DFT results

We ran DFT-PBEsol on the H_i (q = 0) defect in rhombohedral Sb (32-atom supercell, referenced to the pure elements) and found that its E_form is 0.97 eV.

We ran DFT-PBE on the (11-20) surface of ordered CdS0.2Te0.8 (space group R3m) (4.5 Å thick) (remark: doubtful: it includes the strain energy of another functional's geometry) and found that its surface energy per unit area is 0.15 J m⁻².

When the V_S (q = 0) defect in Al1 C1 S1 Sc1 (space group Pmm2) (32-atom supercell, referenced to the pure elements) is calculated with DFT-PBE, the E_form is 3.99 eV.

We ran optB86b-vdW on a neutral Hf vacancy in epsilon-HfH2 (space group I4/mmm) (48-atom cell, H-rich) (remark: doubtful: it includes the strain energy of another functional's geometry) and found that its E_form is 0.16 eV.

We ran DFT-HSE06 on a slab cut parallel to the (11-20) plane of Mo1 N1 (≈9 Å thick, Mo → W substitution at the outermost Mo sites) (remark: doubtful: this k-mesh is coarse for a metal) and found that its electron work function is 4.71 eV.

We ran DFT-PBE on C1 N4 Nb5 (space group I4/m) and found that its a-axis length is 7.033 Å and its cell length c is 4.411 Å.

When TiTaMo2Si8 (space group C222) is calculated with DFT-r2SCAN, the D(E) averaged from about 0.4 eV below to about 0.4 eV above E_F is 0.341 states/eV per atom.

When the (0001) surface of dhcp Ag (4.7 Å thick) is calculated with PBE+D2, the electron work function is 4.39 eV. In experiments on Ag (phase not stated), the work function is 4.26 eV (polycrystal, not well substantiated, photoelectric).

When the (100) surface of Ba1 O1 S1 Zn1 (space group Cmcm) (9.8 Å thick) is calculated with revTPSS, the electron affinity χ is 2.28 eV.

We ran DFT-r2SCAN on the (100) surface of ordered W0.5Mo0.5Si2 (space group C2/m) (15.6 Å thick) and found that its electron work function is 4.59 eV.

We ran DFT-PBE on FeB-type HfSi (space group Pnma) and found that its D(E) averaged from about 0.2 eV below to about 0.2 eV above E_F is 0.213 states/eV per atom.

We ran DFT-PBEsol on the (111) surface of Cu3Au-type MnPt3 (6.7 Å thick) and found that its magnetic moment per atom is 1.11 Bohr magnetons per atom.

When a neutral In-on-Ga antisite (site 2 of 2) in InGa2AlSb4 (space group Pmm2) (32-atom cell) is calculated with PBE0, the calculated widest band gap in the vicinity of the Fermi level is 1.543 eV and the calculated gap between the highest occupied and lowest unoccupied levels is 1.543 eV.

When ordered In0.6Al0.4As0.8Sb0.2 (space group P1) is calculated with DFT-PBEsol, the atomic volume is 27.2 Å^3/atom.

When a (110) film of RuIr (about 8 Å thick ({100} on the underlying cubic axes), with Ag for the outermost Ir) is calculated with DFT (LDA), the electron work function is 5.23 eV.

We ran PET-OMAD-S+D3(BJ) (machine-learned potential) on Br1 Cl2 Cs1 Pb1 (space group Pmn2_1) and found that its transverse acoustic velocity v_T in polycrystalline form is 1.320 km/s and its Debye temperature from elastic wave velocities is 138.5 K.